Calculated properties

Within r2SCAN+U, Ba$_{9}$Ca$_{3}$La$_{4}$Fe$_{8}$O$_{30}$ (space group P1, triclinic) is found to have a modulus of rigidity (G) of 50 GPa and a modulus of elasticity of 128 GPa. Sc2Re3Al (space group P63/mmc) was studied in r²SCAN, where its modulus of rigidity (G) equals 75 GPa and its modulus of elasticity equals 198 GPa. Within r²SCAN, LiZr$_{2}$Ta$_{2}$C$_{3}$O$_{2}$ (space group P3m1, trigonal) is found to have a modulus of rigidity (G) of 82 GPa and a modulus of elasticity of 216 GPa. Within r2SCAN+rVV10, Pd$_{6}$Ge$_{2}$Te (space group P$\bar{6}$2c, hexagonal) is found to have a modulus of rigidity (G) of 27 GPa and a modulus of elasticity of 77 GPa. Within r²SCAN, Mg$_{2}$Zn (space group Fddd, orthorhombic) is found to have a modulus of rigidity (G) of 17 GPa and a modulus of elasticity of 46 GPa. Ti$_{2}$Ir$_{2}$PtZn (space group C2/m, monoclinic) was studied in GGA-PBEsol, where its modulus of rigidity (G) equals 102 GPa and its modulus of elasticity equals 267 GPa. Cs$_{2}$NiW$_{3}$O$_{12}$ (space group R32, rhombohedral) was studied in r²SCAN, where its modulus of rigidity (G) equals 67 GPa and its modulus of elasticity equals 169 GPa. Tm$_{3}$YS$_{6}$ (space group R3, rhombohedral) was studied in r²SCAN, where its modulus of rigidity (G) equals 32 GPa and its modulus of elasticity equals 84 GPa. Within r²SCAN, Y$_{2}$TaAlC$_{2}$ (space group P6$_{3}$/mmc, hexagonal) is found to have a modulus of rigidity (G) of 68 GPa and a modulus of elasticity of 172 GPa. CsRuIrGeAs (space group Imm2, orthorhombic) was studied in r²SCAN, where its modulus of rigidity (G) equals 27 GPa and its modulus of elasticity equals 66 GPa. Within r2SCAN+rVV10, SnGeSi$_{8}$ (space group I$\bar{4}$, tetragonal) is found to have a modulus of rigidity (G) of 61 GPa and a modulus of elasticity of 149 GPa. Within r²SCAN, SnIrO$_{4}$ (space group Cmmm, orthorhombic) is found to have a modulus of rigidity (G) of 91 GPa and a modulus of elasticity of 241 GPa. Within r2SCAN+rVV10, Hf3Si4Se2 (space group I4/mmm) is found to have a modulus of rigidity (G) of 76 GPa and a modulus of elasticity of 183 GPa. LaPdSb (space group P6$_{3}$/mmc, hexagonal) was studied in r2SCAN+rVV10, where its modulus of rigidity (G) equals 36 GPa and its modulus of elasticity equals 95 GPa. Within r2SCAN+U+rVV10, nickel chromate (NiCrO$_{4}$) (space group R$\bar{3}$, rhombohedral) is found to have a modulus of rigidity (G) of 37 GPa and a modulus of elasticity of 90 GPa. Within r²SCAN, PmSmF$_{6}$ (space group P321, trigonal) is found to have a modulus of rigidity (G) of 56 GPa and a modulus of elasticity of 146 GPa.